Computed values

With LAK on r2SCAN geometries, we obtain for a Ga atom (bonded to 4 O; 2.63 Å from the defect) at an O vacancy holding one H (charge -1; as H on metal; the missing O was bonded to 3 In; nearest metals In at 1.7 Å, In at 1.9 Å, In at 2.4 Å, Ga at 3.4 Å and In at 3.4 Å) in amorphous In-Ga oxide (In:Ga = 1:1) (remark: such values missed their lab check; a learned potential made the glass; metals trap two of the electrons, and in HSE06 such forms are almost never as stable as charge +1) a ⁷¹Ga quadrupolar coupling constant C_Q of -16.4 MHz.
With HSE06 on r2SCAN geometries, we obtain for a Ga atom (bonded to 5 O; 3.79 Å from the defect) at interstitial H (charge -1; as H on metal; nearest metals Ga at 1.5 Å, Ga at 2.3 Å, Ga at 3.0 Å, Ga at 3.4 Å and Ga at 3.5 Å) in amorphous Ga2O3 (remark: such values missed their lab check; a learned potential made the glass; usually not the lowest form at this charge; includes a lasting rearrangement of the glass; the sign means little, as η is near 1) a ⁷¹Ga quadrupolar coupling constant C_Q of 15.8 MHz.
With HSE06 on r2SCAN geometries, we obtain for a Ga atom (with a share of the trapped electrons; neighbours O at 1.86, 1.93 and 1.96 Å; nearest metal In at 2.70 Å; 1.8 Å from the defect) at an O vacancy (charge 0; the missing O was bonded to 3 In and 1 Ga; nearest metals Ga at 1.8 Å, In at 2.0 Å, In at 2.4 Å, In at 2.5 Å and Ga at 3.5 Å) in amorphous In-Ga-Zn-O (In:Ga:Zn = 2:1:2) (remark: such values missed their lab check; a learned potential made the glass) a ⁷¹Ga quadrupolar coupling constant C_Q of -14.6 MHz and a quadrupolar asymmetry parameter ηQ of 0.33.
With LAK on r2SCAN geometries, we obtain for a Ga atom (bonded to 5 O; 3.84 Å from the defect) at an O vacancy holding two H (charge 0; as two H on metals; the missing O was bonded to 2 In, 1 Ga and 1 Zn; nearest metals Ga at 2.0 Å, In at 2.4 Å, Zn at 2.4 Å, In at 2.5 Å and In at 3.2 Å) in amorphous In-Ga-Zn-O (In:Ga:Zn = 4:1:1) (remark: such values missed their lab check; a learned potential made the glass) a ⁷¹Ga quadrupolar coupling constant C_Q of -16.7 MHz.
Calculations on a Ga atom (bonded to 4 O at 1.84 to 1.90 Å) in amorphous InGaZnO4 with a low mass density of 4.75 g cm⁻³ (undefected host, quenched structure no. 5) with HSE06 on r2SCAN geometries (remark: such values missed their lab check; a learned potential made the glass) yield a ⁷¹Ga quadrupolar coupling constant C_Q of 23.4 MHz.
With LAK on r2SCAN geometries, we obtain for a Ga atom (with a share of the trapped electrons; neighbours O at 1.88, 1.94, 1.95 and 2.14 Å; nearest metal In at 2.80 Å; 1.66 Å from the defect) at an O vacancy (charge 0; the missing O was bonded to 1 In, 1 Ga and 2 Zn; nearest metals Ga at 1.7 Å, In at 1.9 Å, Zn at 2.0 Å, Zn at 2.6 Å and Ga at 2.8 Å) in amorphous In-Ga-Zn-O (In:Ga:Zn = 2:1:3) (remark: such values missed their lab check; a learned potential made the glass; it may ionize in a larger cell) a ⁷¹Ga quadrupolar coupling constant C_Q of -12.3 MHz and a quadrupolar asymmetry parameter ηQ of 0.38.
Calculations on a Ga atom (bonded to 4 O; 3.87 Å from the defect) at an O vacancy holding one H (charge -1; as H on metal; the missing O was bonded to 3 Ga; nearest metals Ga at 1.4 Å, In at 2.1 Å, Zn at 2.4 Å, Ga at 3.3 Å and Ga at 3.4 Å) in amorphous In-Ga-Zn-O (In:Ga:Zn = 1:3:2) with HSE06 on r2SCAN geometries (remark: such values missed their lab check; a learned potential made the glass; metals trap two of the electrons, and in HSE06 such forms are almost never as stable as charge +1) yield a ⁷¹Ga quadrupolar coupling constant C_Q of 11.4 MHz.
With DFT-r2SCAN, we obtain for a Ga atom (bonded to 4 O at 1.82 to 1.89 Å) in amorphous ternary oxide containing gallium and zinc in a mole ratio of 2 to 1 (undefected host, quenched structure no. 2) (remark: such values missed their lab check; a learned potential made the glass) a ⁷¹Ga quadrupolar coupling constant C_Q of 19.0 MHz and a quadrupolar asymmetry parameter ηQ of 0.38.
Calculations on a Ga atom (bonded to 5 O at 1.88 to 2.01 Å) (the higher in coupling of 2 such) in amorphous Ga-Zn oxide (Ga:Zn = 5:1) (defect-free, quenched sample 1) with r2SCAN with semicore states (remark: such values missed their lab check; a learned potential made the glass) yield a ⁷¹Ga quadrupolar coupling constant C_Q of 22.9 MHz.
With LAK on r2SCAN geometries, we obtain for a Ga atom (bonded to 5 O; 2.57 Å from the defect) at interstitial H (charge -1; as a hydroxyl; nearest metals Ga at 2.3 Å, Ga at 2.5 Å, Ga at 2.6 Å, Zn at 3.1 Å and Zn at 3.1 Å) in amorphous ternary oxide containing gallium and zinc in a mole ratio of 1 to 2 (remark: such values missed their lab check; a learned potential made the glass; metals trap two of the electrons, and in HSE06 such forms are almost never as stable as charge +1) a ⁷¹Ga quadrupolar coupling constant C_Q of 12.7 MHz.
Calculations on a Ga atom (bonded to 5 O at 1.91 to 2.01 Å) in amorphous ternary oxide containing gallium and zinc in a mole ratio of 1 to 1 (undefected host, quenched structure no. 2) with LAK on r2SCAN geometries (remark: such values missed their lab check; a learned potential made the glass) yield a ⁷¹Ga quadrupolar coupling constant C_Q of -20.6 MHz.
With LAK on r2SCAN geometries, we obtain for a Ga atom (bonded to 4 O at 1.83 to 1.89 Å) in amorphous In-Ga-Zn-O (In:Ga:Zn = 10:1:1) (undefected host, quenched structure no. 3) (remark: such values missed their lab check; a learned potential made the glass; the sign means little, as η is near 1) a ⁷¹Ga quadrupolar coupling constant C_Q of 8.5 MHz.
Calculations on a Ga atom (bonded to 4 O at 1.81 to 1.92 Å) (the higher in coupling of 2 such) in amorphous In-Ga-Zn-O (In:Ga:Zn = 2:1:1) (undefected host, quenched structure no. 5) with r2SCAN with semicore states (remark: such values missed their lab check; a learned potential made the glass) yield a ⁷¹Ga quadrupolar coupling constant C_Q of 15.3 MHz.
Calculations on a Ga atom (bonded to 5 O at 1.84 to 2.09 Å) in amorphous In-Ga-Zn-O (In:Ga:Zn = 1:2:1) (undefected host, quenched structure no. 1) with HSE06 on r2SCAN geometries (remark: such values missed their lab check; a learned potential made the glass) yield a ⁷¹Ga quadrupolar coupling constant C_Q of -11.8 MHz.
With DFT-r2SCAN, we obtain for a Ga atom (with a share of the trapped electrons; neighbours O at 1.86, 1.89 and 1.91 Å; nearest metal Ga at 2.50 Å; 1.34 Å from the defect) at an O vacancy (charge 0; the missing O was bonded to 2 Ga and 1 Zn; nearest metals Ga at 1.3 Å, Ga at 1.7 Å, Zn at 2.3 Å, Ga at 3.1 Å and Zn at 3.1 Å) in amorphous In-Ga-Zn-O (In:Ga:Zn = 1:3:6) (remark: such values missed their lab check; a learned potential made the glass) a ⁷¹Ga quadrupolar coupling constant C_Q of 18.6 MHz and a quadrupolar asymmetry parameter ηQ of 0.52.
With LAK on r2SCAN geometries, we obtain for a Ga atom (bonded to 5 O; 2.40 Å from the defect) at an O vacancy (charge +2; the missing O was bonded to 2 In and 1 Ga; nearest metals Ga at 2.4 Å, In at 2.6 Å, Ga at 3.2 Å, In at 3.3 Å and Zn at 3.4 Å) in amorphous In-Ga-Zn oxide (In:Ga:Zn = 3:1:2) (remark: such values missed their lab check; a learned potential made the glass) a ⁷¹Ga quadrupolar coupling constant C_Q of -14.7 MHz.